Calculated properties

gaseous GaMeEt, name: ethyl(methyl)gallium
functional: G0W0@ωB97X-D3(BJ)//ωB97X-D3(BJ)
remark: not checked against measurements
binding energy of occupied level 1 (counted from the highest, with levels of like energy grouped): 7.0 eV
binding energy of occupied level 2 (counted from the highest, with levels of like energy grouped): 9.2 eV
binding energy of occupied level 3 (counted from the highest, with levels of like energy grouped): 9.8 eV
binding energy of occupied level 4 (counted from the highest, with levels of like energy grouped): 12.5 eV
binding energy of occupied level 5 (counted from the highest, with levels of like energy grouped): 12.7 eV
binding energy of occupied level 6 (counted from the highest, with levels of like energy grouped): 13.0 eV

a-Ga-Zn-O (cation ratio Ga:Zn = 1:2), O atom (bonded to 4 Zn; 2.81 Å from the defect) at an O vacancy (charge 0; the missing O was bonded to 1 Ga and 3 Zn; nearest metals Zn at 1.4 Å, Ga at 1.7 Å, Zn at 1.9 Å, Zn at 2.4 Å and Zn at 3.4 Å)
functional: HSE06 on r²SCAN geometries
remark: such values missed their lab check; a learned potential made the glass
quadrupole coupling C_Q of ¹⁷O: -1.77 MHz

Si-Si bond cleavage in SiF3-Si(OH)3 (a cluster model of silicon) by HF2⁻ in aqueous solution, 3 extra explicit H2O, [etchant] = 1 M, associative pathway
functional: ωB97M-V/C-PCM//B3LYP-D4
remark: this method missed its lab check
Gibbs energy barrier at 25 °C (largest rise from the reactants or any minimum reached first): 48.8 kJ/mol
log10 of the Eyring rate per bond in s⁻¹ (25 °C, 1 mol/L of etchant): 4.2

AlN, vanadium at the aluminum position, charge 0, spin 1, about C3v symmetry, nucleus: V with 4 N at 1.96 to 2.01 Å, part of the defect and with the most spin
functional: DD-PBE0 on HSE06 geometries
remark: not checked against measurements
quadrupole coupling eQVzz/h of ⁵¹V: -0.12 MHz

three-step thermal ALD of Mo on the Mo(111) surface with sequential Mo(C6H6)2, O3 and H2 exposures, doses: 10 Pa for 2 s then 100 Pa for 10 s then 100 Pa for 10 s, with 5 s purges
functional: a mean-field microkinetic model on RPBE//rev-vdW-DF2 (worse than guessing on published processes)
remark: this model missed its lab check; the model has no sink for the precursor's carbon, so any that stays limits growth; saturation is unsure, as dense layers rebuild the surface; no growth of Mo, with solid Mo4O11 favoured; that may be false, as this functional puts deposition too far uphill; the outcome rests on a by-product's vapour pressure, which is very unsure
net Mo growth per cycle (300 °C): -0.10 atoms/nm²

diamond cubic Si (space group Fd-3m), Au on Si's site next to interstitial Cr, charge -1, spin 2, about Cs symmetry, nucleus: Au with 4 Si at 2.32 to 2.48 Å and 1 Cr at 2.59 Å, part of the defect, 2.59 Å from the atom with the most spin
functional: r²SCAN on HSE06 geometries
remark: transition-metal guests' couplings missed their lab check; sensitive to the k-mesh; rough, as it's sensitive to the k-mesh
isotropic ¹⁹⁷Au hyperfine coupling a: 12.7 MHz
axial ¹⁹⁷Au hyperfine coupling b (A∥ = a + 2b): -2.21 MHz

HfF4(100), reaction Hf* + F* + Hdmae(g) → Hf(dmae)* + HF(g) (dmae = 2-dimethylaminoethoxide) at a top Hf atom (originally bonded to 6 F), 1.52 nm² cell
functional: rev-vdW-DF2//r²SCAN+rVV10
remark: not checked against measurements
reaction energy of the ligand's uptake: -1.01 eV

α-cristobalite SiO2(101) with 4.9 single silanols per nm², band of the torsion of OH bonded to Ta (the lower in wavenumber of 2 such; one mode per cell) at the reacting site before the step Ta-O-H* + HfCl4 → Ta-O-HfCl3* + HCl (earlier: TaCl5 binds at O-H and loses Cl as HCl, then H2O replaces the grafted group's Cl with OH, releasing HCl (four times)), 1.6 nm² cell
functional: DFT (PBEsol)
remark: not checked against measurements; less sure, as it couples to atoms that were held; rough, from few k-points
infrared intensity (per cell, summed over both in-plane directions): 57 km/mol

a-Ga-Zn-O (cation ratio Ga:Zn = 5:1), O atom (bonded to 2 Ga and 1 Zn; 2.69 Å from the defect) at an O vacancy holding one H (charge -1; as H on metal; the missing O was bonded to 3 Ga; nearest metals Ga at 1.6 Å, Ga at 1.7 Å, Ga at 2.2 Å, Ga at 3.2 Å and Ga at 3.3 Å)
functional: LAK on r²SCAN geometries
remark: such values missed their lab check; a learned potential made the glass; metals trap two of the electrons
quadrupole coupling C_Q of ¹⁷O: 6.21 MHz

gas-phase dissociation CoH(cod)⁻ → Co(cod)⁻ + H, cod: 1,5-cyclooctadiene
functional: ωB97M-V//ωB97X-D3(BJ)
remark: not checked against measurements; spin-contaminated; a ground state's spin is unsure
dissociation energy at 0 K: 3.26 eV

reaction cyclo[CCCHCHCH]* → CHCHCHCC* on Hf/N-terminated HfN(100)
functional: RPBE//rev-vdW-DF2
remark: the saddle has no imaginary mode on a rigid slab; the barrier may be too low, as DFT didn't follow the whole path
activation barrier from the adsorbed reactant: 1.34 eV

gaseous LaI2, name: lanthanum diiodide
functional: G0W0@ωB97X-D3(BJ)//ωB97X-D3(BJ)
remark: not checked against measurements
binding energy of occupied level 7 (counted from the highest, with levels of like energy grouped): 26.2 eV
binding energy of occupied level 8 (counted from the highest, with levels of like energy grouped): 26.5 eV

iodine atom adsorbed on Co/Si-terminated CoSi (100) with a prior I coverage of 6.0 per nm², surface cell area 1.17 nm²
functional: r²SCAN+rVV10//rev-vdW-DF2
remark: the same calculation in rev-vdW-DF2 missed its lab check on clean surfaces; the slab's lower magnetic state isn't used
adsorption energy (negative if bound): -1.35 eV
change in adsorption energy from the clean surface (positive if weaker): 1.44 eV

freestanding (-111)-oriented monoclinic HfO2 (P21/c) thin film with a thickness of 6 cation layers, with 2 H2O taken up on each face, doped with 1 Ti for Hf per 44 Å² cell, dopants in the second cation layer
functional: r²SCAN+rVV10
remark: not checked against measurements; sensitive to the arrangement of H
change on doping in the vacuum-level step (face near the dopants minus far face): 0.21 eV

a-In–Ga–Zn–O with cation ratio In:Ga:Zn = 2:3:1, O atom (bonded to 3 In; 2.75 Å from the defect) at interstitial H (charge -1; as H on metal; nearest metals Zn at 1.7 Å, Zn at 2.0 Å, In at 2.4 Å, In at 2.8 Å and Ga at 3.6 Å)
functional: DFT (r2SCAN)
remark: such values missed their lab check; a learned potential made the glass; usually not the lowest form at this charge; includes a lasting rearrangement of the glass
quadrupole coupling C_Q of ¹⁷O: 5.15 MHz
field-gradient asymmetry η: 0.36

HfZrO4 (space group Pc), zirconium–oxygen divacancy, 1Hf+2Zr-coordinated O site (mean 2.11 Å), net spin polarization 1 μB in the -1 charge state and 0 μB in the -2 charge state
functional: hybrid DFT (HSE06)
remark: one charge is never the lowest (negative U); the host also self-traps holes; such energies were too low in their lab check
vertical emission energy if radiative (hole capture at charge -2): 0.15 eV
vertical photoionization energy (hole release from charge -1): 2.94 eV